First-principles data

a short-circuited Rh(111)/Hf₀.₅Zr₀.₅O₂(111)/Rh(111) capacitor with the film in the ferroelectric Pca2_1 phase (6 cation planes thick, ordered alloy, fcc Rh strained to fit the film, abrupt single-domain model, polarization counted from cubic fluorite, with 1/2 O removed and 1/2 F added for each outermost cation at its top interface, at the top electrode) was studied in TASK on r²SCAN+rVV10 geometries (remark: the same calculation in r2SCAN+rVV10 missed its lab check; includes any change in the interface's bonding), where its ΔΦB for electrons (P away from electrode − P toward electrode) equals -0.27 eV.